crystal, system, theory, remark, reaction threshold energy from thermochemistry at 0 K [eV]
gas-phase ion-pair formation e⁻ + BCl3(thf) → BCl3⁻ + THF⁺ + e⁻, thf: tetrahydrofuran, PBE0-D3(BJ)//ωB97X-D3(BJ), not checked against measurements, 9.17